Calculated properties

formula	symmetry	theory	zero-frequency dielectric constant ε(0) given to AMSET	effective polar optical phonon energy ħω_po [meV]
Mg4CdTe5	P3m1	phonons at Γ and the response to a field (r2SCAN+rVV10)	7.8	31